- amorphous InGaZnO4 (cooled at 270 K/ps), O atom (neighbours Ga at 1.78 Å (which has 4 O), Ga at 1.95 Å (5 O), Ga at 1.96 Å (5 O)), defect-free, quenched sample 7, 1 eV broadening, energy scale calibrated to ZnO's measured peak: r2SCAN with a full core hole (remark: such values missed their lab check; a learned potential made the glass) O K-edge absorption threshold (taken at a cross-section of 0.25 Mb) 532.52 eV, center of mass of the O K-edge XAS spectrum between 528 and 548 eV 538.85 eV, photon energy of the 1st of 4 absorption maxima at the oxygen K edge 535.1 eV, O K-edge XAS peak position (peak 2 of 4) 537.8 eV, E_peak (O K-edge absorption, peak 3 of 4) 540.2 eV, oxygen K-edge absorption peak energy (4th of 4 peaks) 544.3 eV
- amorphous In-Ga-Zn oxide (In:Ga:Zn = 2:1:2), O atom (neighbours Ga at 1.85 Å (which has 4 O), Zn at 2.04 Å (4 O), In at 2.07 Å (5 O); 1.38 Å from the defect) at an O vacancy (charge +2; the missing O was bonded to 2 In and 1 Ga; nearest metals Ga at 2.0 Å, In at 2.4 Å, In at 2.4 Å, Zn at 3.1 Å and Ga at 3.3 Å), 1 eV broadening, energy scale calibrated to ZnO's measured peak: r2SCAN with half a core hole (remark: such values missed their lab check; a learned potential made the glass) O K-edge absorption threshold (taken at a cross-section of 0.25 Mb) 531.50 eV, center of mass of the O K-edge XAS spectrum between 528 and 548 eV 538.76 eV, photon energy of the 1st of 4 absorption maxima at the oxygen K edge 534.3 eV, O K-edge XAS peak position (peak 2 of 4) 537.4 eV, E_peak (O K-edge absorption, peak 3 of 4) 540.0 eV, oxygen K-edge absorption peak energy (4th of 4 peaks) 542.4 eV
- amorphous ternary oxide containing indium and gallium in a mole ratio of 1 to 1, O atom (neighbours Ga at 1.88 Å (which has 4 O), Ga at 1.91 Å (5 O), In at 2.16 Å (5 O)), quenched, defect-free, sample ID 5, 1 eV broadening applied, energy calibrant: measured ZnO peak: LAK with a full core hole on r2SCAN geometries (remark: such values missed their lab check; a learned potential made the glass) O K-edge absorption threshold (taken at a cross-section of 0.25 Mb) 532.33 eV, center of mass of the O K-edge XAS spectrum between 528 and 548 eV 538.59 eV, photon energy of the 1st of 4 absorption maxima at the oxygen K edge 534.2 eV, O K-edge XAS peak position (peak 2 of 4) 538.0 eV, E_peak (O K-edge absorption, peak 3 of 4) 539.6 eV, oxygen K-edge absorption peak energy (4th of 4 peaks) 541.4 eV
- amorphous 3:2:1 indium-gallium-zinc oxide, random O atom, without defects: LAK with a full core hole on r2SCAN geometries (remark: such values missed their lab check; a learned potential made the glass) onset energy E_onset of the O K absorption edge at 0.25 Mb (average of 64 site values, 1 eV broadening, calibrated against the measured ZnO peak) 531.91 eV, min E_onset of the O K edge (64 sites, σ_abs = 0.25 Mb, broadening 1 eV, aligned to exp. ZnO peak) 530.76 eV, maximum O K-edge absorption onset over 64 sites (cross-section threshold 0.25 Mb, 1 eV broadening, calibrated to the measured ZnO peak) 532.93 eV, SD (1σ) of the O K-edge XANES onset energy over 64 sites 0.46 eV, O K-edge absorption onset averaged over the 16 sites bonded to 2 In and 1 Ga (0.25 Mb threshold, 1 eV broadening, calibrated to the measured ZnO peak) 531.81 eV, O K-edge absorption onset averaged over the 6 sites bonded to 2 In and 2 Ga (0.25 Mb threshold, 1 eV broadening, calibrated to the measured ZnO peak) 532.28 eV
- amorphous Ga-Zn oxide (Ga:Zn = 2:1), O atom (neighbours Ga at 1.86 Å (which has 4 O), Zn at 2.01 Å (4 O), Zn at 2.06 Å (4 O), Zn at 2.15 Å (4 O); 2.42 Å from the defect) at an O vacancy (charge +2; the missing O was bonded to 2 Ga and 1 Zn; nearest metals Zn at 1.9 Å, Ga at 2.5 Å, Ga at 2.8 Å, Ga at 2.8 Å and Ga at 3.2 Å), 1 eV broadening, energy scale calibrated to ZnO's measured peak: LAK with a full core hole on r2SCAN geometries (remark: such values missed their lab check; a learned potential made the glass) O K-edge absorption threshold (taken at a cross-section of 0.25 Mb) 532.43 eV, center of mass of the O K-edge XAS spectrum between 528 and 548 eV 538.33 eV, photon energy of the 1st of 3 absorption maxima at the oxygen K edge 533.8 eV, O K-edge XAS peak position (peak 2 of 3) 536.6 eV, E_peak (O K-edge absorption, peak 3 of 3) 540.8 eV
- amorphous In-Ga oxide (In:Ga = 1:2), O atom (neighbours Ga at 1.92 Å (which has 4 O), In at 2.11 Å (5 O), In at 2.14 Å (6 O), Ga at 2.23 Å (6 O)), defect-free, quenched sample 2, 1 eV broadening, energy scale calibrated to ZnO's measured peak: LAK with a full core hole on r2SCAN geometries (remark: such values missed their lab check; a learned potential made the glass) O K-edge absorption threshold (taken at a cross-section of 0.25 Mb) 532.26 eV, center of mass of the O K-edge XAS spectrum between 528 and 548 eV 538.73 eV, photon energy of the 1st of 3 absorption maxima at the oxygen K edge 533.8 eV, O K-edge XAS peak position (peak 2 of 3) 538.3 eV, E_peak (O K-edge absorption, peak 3 of 3) 545.0 eV
- amorphous In-Zn oxide (In:Zn = 1:2), O atom (neighbours Zn at 1.93 Å (which has 4 O), Zn at 1.97 Å (4 O), Zn at 1.97 Å (4 O), In at 2.20 Å (5 O); 2.74 Å from the defect) at an O vacancy (charge 0; the missing O was bonded to 2 In and 2 Zn; nearest metals Zn at 1.7 Å, In at 2.1 Å, In at 2.1 Å, Zn at 2.7 Å and Zn at 3.3 Å), 1 eV broadening, energy scale calibrated to ZnO's measured peak: LAK with a full core hole on r2SCAN geometries (remark: such values missed their lab check; a learned potential made the glass; it may ionize in a larger cell) O K-edge absorption threshold (taken at a cross-section of 0.25 Mb) 531.61 eV, center of mass of the O K-edge XAS spectrum between 528 and 548 eV 538.63 eV, photon energy of the 1st of 3 absorption maxima at the oxygen K edge 536.0 eV, O K-edge XAS peak position (peak 2 of 3) 544.2 eV, E_peak (O K-edge absorption, peak 3 of 3) 546.8 eV
- amorphous ternary oxide containing indium and zinc in a mole ratio of 1 to 3, O atom (neighbours Zn at 1.87 Å (which has 4 O), Zn at 1.88 Å (4 O), Zn at 1.93 Å (4 O); 2.94 Å from the defect) at an O vacancy (charge 0; the missing O was bonded to 2 In and 1 Zn; nearest metals In at 2.0 Å, In at 2.1 Å, Zn at 2.6 Å, Zn at 2.8 Å and Zn at 3.4 Å), broadened by 1 eV, energy scale aligned to the experimental peak of ZnO: r2SCAN with half a core hole (remark: such values missed their lab check; a learned potential made the glass; it may ionize in a larger cell) O K-edge absorption threshold (taken at a cross-section of 0.25 Mb) 531.42 eV, center of mass of the O K-edge XAS spectrum between 528 and 548 eV 539.09 eV, photon energy of the 1st of 4 absorption maxima at the oxygen K edge 534.0 eV, O K-edge XAS peak position (peak 2 of 4) 536.0 eV, E_peak (O K-edge absorption, peak 3 of 4) 542.6 eV, oxygen K-edge absorption peak energy (4th of 4 peaks) 546.4 eV